[DFT-PBEsol] KScSSe (P3m1, No. 156) (remark: doubtful): electron effective mass = 1.04 m_e
[PET-OMat-S (machine-learned potential)] Co₃Ga₂B₂ (Cmmm, No. 65): formation energy from the elements = -0.2 eV per atom
[DFT (r2SCAN)] KMg₄Sb₃ (R-3m, No. 166) (remark: without LO-TO splitting): highest-frequency Γ mode without LO–TO splitting = 310 1/cm
[r2SCAN+D3(BJ)] HfSn₂S₃Se₃ (R3, No. 146) (remark: without LO-TO splitting): highest-frequency Γ mode without LO–TO splitting = 317 1/cm
[DFT-PBEsol] Pb4SSe2Te (P4/mmm): incompressibility = 52 GPa
[DFT-PBEsol] Ag₄HfTe₃S (Cm, No. 8) (remark: without LO-TO splitting): highest-frequency Γ mode without LO–TO splitting = 349 1/cm
[DFT-PBEsol] Ag₂Cu₂TiS₄ (I-42m, No. 121): total (electronic + ionic) dielectric constant = 10
[LDA (VWN)] Cs2PoBrCl5 (I4mm): calculated minimum direct band gap = 3.209 eV
[PET-OMat-S (machine-learned potential)] Ta₂Nb₂AsSb₃ (Pmm2, No. 25) (remark: without LO-TO splitting): highest-frequency Γ mode without LO–TO splitting = 242 1/cm
[hybrid DFT (HSE06)] Cu₂Au (Immm, No. 71): density of states within about 0.2 eV of the Fermi energy = 0.215 states/eV per atom, mean carrier speed at the Fermi energy = 12.13 10⁵ m/s
[PET-OMAD-S (machine-learned potential)] gallium monoxide (Immm, No. 71), at 2 GPa: average κL at 300 K = 13.38 W m⁻¹ K⁻¹, lattice thermal conductivity (κxx + κyy + κzz)/3 at 300 K with one isotope per element = 13.47 W m⁻¹ K⁻¹
[DFT (r2SCAN)] MgBeSn2P4 (I-4): average volume per atom = 22 Å3/atom
[DFT (r2SCAN)] LiSb₃O₄Cl₂ (Amm2, No. 38), (100) in-plane biaxial strain of +3%: average volume per atom = 17 Å3/atom
[LAK] Li5H4F (R-3m): calculated Eg = 4.6 eV
[MS-PBEl] Ba₂HfOS₃ (Immm, No. 71): average volume per atom = 25 Å3/atom
[rVV10] Sc4Se3SCl4 (Fmm2), +1% biaxial strain in the (001) plane: calculated Eg = 1.4 eV
[DFT (r2SCAN)] SnSi₂Ge₂O₉ (C2, No. 5): formation energy from the elements = -2.2 eV per atom
[GFN1-xTB (tight binding)] In₄PAs₃ (Pm, No. 6): average volume per atom = 28 Å3/atom
[DFT-PBEsol] Sc₆Zn₂AlIn₃ (I4mm, No. 107): formation energy from the elements = -0.5 eV per atom
[rev-vdW-DF2] Ba₂ScO₃ (Immm, No. 71), [001] axis strained uniaxially by -0.75%: density of states within about 0.2 eV of the Fermi energy = 0.129 states/eV per atom, E_strained − E_unstrained = 0.448 meV atom⁻¹, σ (uniaxial, tension positive) = -1.054 GPa
[PBEsol+DMFT] Fe₂Co (I4/mmm, No. 139), at 12 GPa: largest local d moment surviving at long times in the paramagnet = 1.947 Bohr magnetons, instantaneous d-shell moment (maximum over sites) = 2.424 Bohr magnetons
[r2SCAN+rVV10] NiPdSn (I4/mmm, No. 139): density of states within about 0.2 eV of the Fermi energy = 0.628 states/eV per atom
[sX-LDA] Rb₂AgNbO₄ (I-42m, No. 121): average volume per atom = 20 Å3/atom
[hybrid DFT (HSE06)] Cs₂SN₂ (R-3m, No. 166): formation energy from the elements = -0.6 eV per atom